Computed values

compound  symmetry  case  theory  remark  result
tetragonal Os2Al3  I4/mmm  substitutional Os on the Al sublattice paired with a single Al vacancy  r²SCAN  this method missed its lab check on diffusion in compounds; its lowest form is Os vacancy plus 2 × Os on Al's site; a lower path may exist; uses lower magnetic states in which it wasn't relaxed  migration barrier along c 3.24 eV; defect formation energy plus migration barrier along the c axis, stoichiometric crystal at 300 °C 6.52 eV; activation energy for c-axis migration, measured from the lowest-lying metastable configuration on the path 2.62 eV; energy of the saddle point for c-axis diffusion above the unreconstructed defect configuration 2.70 eV
hexagonal SrNi3Ge2  P6_3/mmc  -  PBEsol + Boltzmann transport  the same calculation in r2SCAN missed its lab check  electron mean free path λ along a at 295 K, from the ρλ product and the phonon-limited resistivity 9.29 nm; c-axis electron mean free path at 295 K, ρλ/ρ_ph 4.97 nm; current-weighted electron MFP along a at 295 K 9.74 nm; current-weighted electron mean free path along the c axis at 295 K 6.95 nm
dissociation of adsorbed Ru(CH3C(CH)CHC(CH2)CH3) into Ru* and CH3C(CH)CHC(CH2)CH3* on Ru(0001)  -  -  rev-vdW-DF2  -  Ru-C separation at the saddle point for the dissociating bond 3.18 Å; imaginary frequency of the transition state (magnitude, rigid slab) 40 cm-1; q_Bader(ads) at the TS -0.79 e; ZPVE correction to the forward barrier height -0.01 eV
monoclinic zirconia  P2_1/c  substitutional arsenic on the oxygen site (AsO), charge +2, spin 1/2, on the O site with 3 Zr at a mean 2.09 Å, about C1 symmetry, nucleus: As with 1 O at 1.90 Å and 3 Zr at 2.58 to 2.86 Å, part of the defect and with the most spin  r2SCAN on HSE06 geometries  this charge is never the stable one; the isotropic part lacks core polarization; in a test radical the isotropic part was over 25% off the all-electron value  isotropic hyperfine coupling to arsenic-75 171 MHz; b(⁷⁵As) (anisotropic hf term, A∥ = a + 2b) 207 MHz
Pd_Te in free-standing monolayer 2H-MoTe2  -  -  r2SCAN+rVV10 with spin–orbit coupling  such values missed their lab check  transition level ε(0/-) measured from the VBM 1.00 eV; transition level ε(0/-) measured down from the CBM 0.04 eV; (0/-1) charge transition level relative to the vacuum level -3.95 eV; transition level ε(-/2-) measured from the VBM 1.60 eV; transition level ε(-/2-) measured down from the CBM -0.56 eV; (-1/-2) charge transition level relative to the vacuum level -3.34 eV
hexagonal BaTl2  P6_3/mmc  r2SCAN-relaxed structure  r2SCAN with spin–orbit coupling  -  ballistic-limit conductance per cross-sectional area, current crossing the (0001) plane 0.0388 ×10¹⁵ S/m²; ballistic-limit conductance per cross-sectional area, current crossing the (10-10) plane 0.0531 ×10¹⁵ S/m²; ballistic-limit conductance per cross-sectional area, current crossing the (11-20) plane 0.0528 ×10¹⁵ S/m²; ballistic-limit conductance per cross-sectional area, current crossing the (10-11) plane 0.0526 ×10¹⁵ S/m²
the reaction NH2NH* → NH2N* + H* on Mo(321)  -  -  harmonic transition-state theory on optB88-vdW//rev-vdW-DF2  the same calculation in rev-vdW-DF2 missed its lab check on barriers  lg(k_fwd/s⁻¹) at 200 °C 5.1; lg(k_fwd/s⁻¹) at 300 °C 6.5; lg(k_fwd/s⁻¹) at 400 °C 7.6; log10 of the reverse rate constant in s⁻¹ at 300 °C, per site at unit coverages -0.3
Ru2Al3 (Os2Al3-type) (110) plane, no roughness or adsorbates  -  surface area per cell: 155 Å²  r²SCAN  not checked against measurements  k∥-conserving fraction of electron reflection 1; fraction of electrons undergoing interband reflection 0.40
amorphous InGaZnO4  -  O atom (bonded to 1 In and 3 Zn at 1.97 to 2.09 Å), defect-free, quenched sample 1  LAK on r2SCAN geometries  such values missed their lab check; a learned potential made the glass; the sign means little, as η is near 1  ¹⁷O quadrupole coupling constant (C_Q) 2.01 MHz
Si3Ge (P-4m2) with As on 0.694% of the Si sites (2.5×10²⁰ cm⁻³)  -  ordered alloy, periodic array of neutral dopants, site beside 2 Si and 2 Ge, at the undoped r2SCAN lattice, site symmetry mm2  r²SCAN  not checked against measurements; another form is close in energy, and other methods may prefer it  spin-orbit correction to the Fermi energy measured from the conduction band minimum of the undoped host with rigid bands at the same electron density 0.000 eV
α-alumina  R-3c  copper interstitial (Cu_{i}), defects of charge +1, no scattering by free electrons or holes, mean over crystal directions  r2SCAN + T-matrix and Boltzmann transport  this method missed its lab check on dopants that give free carriers; the defect's scattering is probably a little low; rough, as an atom is too loosely held to be harmonic  defect concentration for a 10% reduction in lattice thermal conductivity at 300 K 2.9e+19 per cm³; defect concentration for a 50% reduction in lattice thermal conductivity at 300 K 4.5e+20 per cm³
HBr on clean Ni(111)  -  intact molecule, surface coverage 1.20 nm^-2  RPBE  the same calculation in r2SCAN+rVV10 missed its lab check; at best metastable, as a reacted form is lower in r2SCAN+rVV10  adsorption energy, defined as E(adsorbate/surface) − E(surface) − E(free adsorbate) -0.03 eV
rhombohedral bismuth telluride  -  fluorine interstitial (F_{i})  HSE  a lower state may be missing; spin-orbit coupling matters here, and is left out; this method missed its lab check  transition level ε(+/-) measured from the VBM 0.28 eV; transition level ε(+/-) measured down from the CBM 0.55 eV
amorphous In-Ga oxide (In:Ga = 1:5)  -  O atom (bonded to 1 In and 2 Ga; 3.73 Å from the defect) at interstitial H (charge +1; as a hydroxyl; nearest metals Ga at 2.3 Å, Ga at 2.6 Å, Ga at 2.6 Å, Ga at 2.7 Å and Ga at 2.9 Å)  LAK on r2SCAN geometries  such values missed their lab check; a learned potential made the glass  ¹⁷O quadrupole coupling constant (C_Q) 4.40 MHz
reaction 2 Ni(PF3)4(g) + SiH3N(CH3)2(g) → Ni2Si(s) + 8 PF3(g) + CH3NCH2(g) + 2 H2(g)  -  -  CCSD(T) with measured sublimation enthalpies and rev-vdW-DF2's formation energy of the solid  -  ΔH_rxn(298 K) 3.19 eV
fully passivated Ge(100)-2×1 with one OH on each dimer atom along one side of the row and one H on each along the other  -  band of the symmetric C-H stretch of CH2 bonded to C and N (2 modes per cell) at the reacting site after the step O-H* + Hf(NEtMe)4 → O-Hf(NEtMe)3* + HNEtMe, lateral cell size 1.3 nm²  GGA-PBEsol  the product may have lower forms  ω_harm (intensity-weighted mean) 2847 cm-1
IrF6* on Ir(111)  -  -  detailed balance with unit sticking on RPBE//rev-vdW-DF2  the same calculation in rev-vdW-DF2 missed its lab check on binding energies  log10 of the thermal desorption rate constant k_des in s⁻¹ at 200 °C 3.7; log10 of the thermal desorption rate constant k_des in s⁻¹ at 300 °C 5.8; log10 of the thermal desorption rate constant k_des in s⁻¹ at 400 °C 7.3
perovskite SrHfO3  -  (001) film at +2% biaxial strain, space group Pnma, pseudocubic axes a ≤ b, single domain at 0 K and fixed strain  GGA-PBEsol  not checked against measurements  smallest eigenvalue of the static dielectric tensor 28.3; middle principal value of the diagonalised static permittivity tensor 35.2; highest principal value of the static permittivity tensor 49.4
α-quartz silica  P3_221  substitutional silver on the silicon site (AgSi), charge 0, spin 1/2, about C2 symmetry, nucleus: Si with 4 O at 1.61 to 1.65 Å, 1.65 Å from the atom with the most spin, mean of 2 alike  HSE  HSE06, which gave the structure, may spread the hole too far; the isotropic part lacks core polarization  ²⁹Si principal hyperfine coupling constant (smallest in magnitude) 16.6 MHz; ²⁹Si principal hyperfine coupling constant (intermediate in magnitude) 21.2 MHz; ²⁹Si A-tensor eigenvalue of greatest magnitude 21.7 MHz
RuAl  Pm-3m  interstitial Cl, under 1 bar each of HCl and H2, if no compound forms  r2SCAN+rVV10 on rescaled r2SCAN geometries  not checked against measurements  base-10 logarithm of the solid solubility of chlorine at 100 °C in atoms per matrix atom -79.4; base-10 logarithm of the solid solubility of chlorine at 400 °C in atoms per matrix atom -46.4; base-10 logarithm of the solid solubility of chlorine at 800 °C in atoms per matrix atom -31.0
short-circuited Ru(0001)/Pca2_1-Hf0.5Zr0.5O2(111)/Ru(0001) heterostructure  -  6 cation planes thick, ordered alloy, hcp Ru strained to fit the film, abrupt single-domain model, polarization counted from cubic fluorite, with Al in place of all the outermost cations and 1/2 O removed for each outermost cation at its top interface  r2SCAN+rVV10  not checked against measurements  Φ_Bn(P↑) − Φ_Bn(P↓), averaged over both interfaces -0.16 eV; energy of the up-polarized state relative to the down-polarized state -0.12 J m-2; top-electrode voltage that equalises the energies of the two polarisation states (to first order) 0.19 V
cubic Mo3Al  Pm-3n  aluminum self-interstitial (Al_{i})  RPBE  not checked against measurements  effective defect formation energy in the stoichiometric compound at 300 °C 6.60 eV
gas-phase ligand exchange between MoO2Cl2 and AlH3 to form MoH(O)2Cl and AlH2Cl  -  -  r2SCAN-D4//ωB97X-D3(BJ)  not checked against measurements  enthalpy of reaction at 298 K -27.1 kJ mol⁻¹
the gas-phase reaction PF3 + H2O → PF2(OH) + HF  -  -  PBE0-D3(BJ)  -  imaginary frequency of the transition state (absolute value) 430 cm-1; interatomic distance between oxygen and hydrogen in the transition state, for the bond that breaks 1.042 Å; interatomic distance between phosphorus and fluorine in the transition state, for the bond that breaks 1.948 Å; forming F-H bond length in the transition state 1.403 Å; forming P-O bond length in the transition state 1.848 Å
(0001) graphite surface  -  one impact of a neutral 36 eV Ar atom, arriving at 90° to the surface plane, directed at a point 0.1 Å from the center of the broadest gap among the uppermost atoms, line of approach 1.32 and 1.36 Å from two top carbon atoms, target at 0 K, depths beneath the host's outermost atom, negative toward the vacuum  r2SCAN molecular dynamics  one trajectory, not a mean  instantaneous slab kinetic energy (t = 59.1 fs) 19.12 eV; instantaneous slab kinetic energy (t = 76.5 fs) 16.92 eV; instantaneous slab kinetic energy (t = 92.1 fs) 11.39 eV; instantaneous slab kinetic energy (t = 107.7 fs) 13.63 eV; instantaneous slab kinetic energy (t = 148.7 fs) 14.58 eV; instantaneous slab kinetic energy (t = 189.8 fs) 11.14 eV
the gas-phase dissociative electron attachment e⁻ + c-C5H10 → C5H9⁻ (SMILES [CH]1CCCC1) + H  -  parent molecule: cyclopentane  CCSD(T)//ωB97X-D3(BJ)  not checked against measurements  minimum energy thermochemically required for the reaction at 0 K 4.20 eV
Sn-alloyed RP Sr4Ti3O10 (1 Ti → Sn per 2 f.u.)  -  unstressed C2/m structure  r2SCAN+rVV10  not checked against measurements  largest deviation of O from its ideal lattice site 0.35 Å
B in place of one Mo atom 1.2 Å below the Si-terminated hexagonal MoSi2(10-11) surface  -  B relaxes off the site  RPBE on rescaled rev-vdW-DF2 geometries  the same calculation in rev-vdW-DF2 missed its lab check on pure metals; a host atom moved far off its site; metastable, as the impurity lies lower away from the site  E_form(B_Mo) with respect to BH3(g) − 3/2 H2(g) and solid Mo 2.01 eV
otherwise H-terminated Si(001)-2×1  -  gain peak (mostly the Si-H stretch of SiH bonded to B and two Si) in the infrared difference spectrum (after less before, reacting groups only, field normal to the surface, 20 cm-1 line width) of the step BH3(g) → BH2* + H* (at the two atoms of one dimer (bare Si and bare Ge)), lateral cell size 2.4 nm²  r2SCAN+rVV10  not checked against measurements; this method's intensities are noisy on Si and Ge, and weak ones by twofold or more; the product may have lower forms  per-cell gain in infrared absorption intensity, given as that of one equally tall line 8.8 km/mol
Ce-doped monoclinic ZrO2 (P21/c) with 12.5% of cation sites substituted  -  epitaxially strained to the (001) plane of the polar phase at -2% biaxial strain, in its own lowest-energy orientation, single Zr28Ce4O64 SQS  HSE06 on r2SCAN+rVV10 geometries  not checked against measurements; the monoclinic phase is strongly distorted  calculated VBM–CBM gap (counting any defect levels) 4.15 eV
gas-phase electron-impact dissociative ionization W(CO)(NH3) + e⁻ → CO⁺ + W(NH3) + 2e⁻  -  -  PBE0-D3(BJ)//ωB97X-D3(BJ)  not checked against measurements  minimum energy thermochemically required for the reaction at 0 K 15.78 eV
amorphous oxide with a metal composition of In:Ga:Zn = 2:1:1  -  O atom (bonded to 2 In and 1 Zn; to 3 In and 1 Ga without the defect; 1.69 Å from the defect) at an O vacancy holding two H (charge +2; as one H on metal and a hydroxyl; the missing O was bonded to 1 In, 1 Ga and 1 Zn; nearest metals Ga at 1.8 Å, Zn at 2.1 Å, In at 2.1 Å, Ga at 3.0 Å and Zn at 3.6 Å)  r²SCAN  not checked against measurements; a learned potential made the glass; includes a lasting rearrangement of the glass; without the cell's charged background, about 0.2 eV higher per unit of positive charge; with the core hole its sign may differ  initial-state O 1s core-level binding energy shift relative to the O average in the defect-free film 0.19 eV; initial-state chemical shift of the O 1s XPS binding energy from the same atom's defect-free value -0.04 eV